DFT results

[optB86b-vdW] ZrPtS3Se (Cm) (remark: doubtful: the gap is so narrow that the bands may be inverted): hole mass (harmonic mean over directions) = 0.469 m_e
[r²SCAN+rVV10] calcium rhodium cobalt phosphide (CaRhCoP₂) (I-4m2, tetragonal), sheared by +1.5% between the [110] and [001] axes: density of states within about 0.2 eV of the Fermi level = 0.448 states/eV per atom, spin polarisation near the Fermi level = 25.52 %, largest spin moment on one atom = 1.081 μB, energy relative to the unstrained cell = 0.941 meV/atom, shear stress = 1.363 GPa
[PBEsol+SOC] intermetallic NdNi₄Ag (F-43m, cubic): magnetic moment = 0.3 μB per atom
[LDA] silver manganese oxide (AgMnO₂) (C2/m, monoclinic), (100) biaxial strain, ε_∥ = +2%, ε_⊥ = 0 (remark: not the ground state): magnetic moment = 1.0 μB per atom